a shorted capacitor of polar (Pca21) Hf0.5Zr0.5O2 (001) between Ti-ended TiN(111) electrodes (8 cation planes thick, ordered alloy, rock-salt TiN strained to fit the film, abrupt single-domain model, polarization counted from cubic fluorite, with Sc in place of all the outermost cations and 1/2 O removed for each outermost cation at its top interface, polarized toward the top interface, at the interface that the polarization points away from) was studied in r2SCAN+rVV10 (remark: not checked against measurements; the film became distorted at an interface), where its number of contacts from film Hf to electrode Ti, normalized by interface area equals 12.6 per nm², its shortest Hf(film)–Ti(electrode) distance equals 2.93 Å and its average Hf–Ti contact length (Hf in the film, Ti in the electrode) equals 3.39 Å.